Calculated properties

When an In atom (with a share of the trapped electrons; neighbours O at 2.15, 2.21, 2.28, 2.31 and 2.34 Å; nearest metal Zn at 2.74 Å; 1.95 Å from the defect) at an O vacancy (charge 0; the missing O was bonded to 3 In and 2 Zn; nearest metals Zn at 1.6 Å, In at 1.9 Å, In at 2.4 Å, Zn at 2.4 Å and In at 2.7 Å) in a-InZnO (In:Zn = 1:2) is calculated with DFT-r2SCAN (remark: such values missed their lab check, which had only other elements; a learned potential made the glass; includes a lasting rearrangement of the glass), the quadrupole coupling C_Q of ¹¹⁵In is -154 MHz and the field-gradient asymmetry η is 0.26.

When an In atom (bonded to 6 O; 3.76 Å from the defect) at an O vacancy holding one H (charge -1; as H on metal; the missing O was bonded to 3 In; nearest metals In at 1.7 Å, In at 1.9 Å, In at 2.2 Å, In at 3.3 Å and In at 3.7 Å) in a-InZnO (In:Zn = 2:1) is calculated with LAK on r2SCAN geometries (remark: such values missed their lab check, which had only other elements; a learned potential made the glass; it may ionize in a larger cell; metals trap two of the electrons, and in HSE06 such forms are almost never as stable as charge +1; the sign means little, as η is near 1), the quadrupole coupling C_Q of ¹¹⁵In is 177 MHz.